Calculated properties

When Zn2Mg2Sr2Si3Ge (space group C2, no. 5) is calculated with HSE03, the volume is 21 Å³ per atom.

When Al4AsSb3 (space group Pmm2, no. 25) is calculated with r²SCAN, the volume is 28 Å³ per atom.

We ran GGA-PBEsol on AlGa6ScN8 (space group P-42m, no. 111) and found that its theoretical band gap is 2.4 eV.

When InKRb2Br4 (space group P2/m, no. 10) is calculated with r2SCAN0+SOC, the theoretical band gap is 4.8 eV.